First-principles data

We ran HSE06 ΔSCF on r²SCAN geometries on a vacancy of Ca next to a vacancy of F in CaF2 in Fm-3m (charge -1, atom: Ca with 8 F at 2.25 to 2.42 Å, 3.8 Å from the defect) (remark: such values missed their lab check, which had only other elements) and found that its core-level Ca 2p binding-energy shift (relative to the perfect crystal) is -0.72 eV.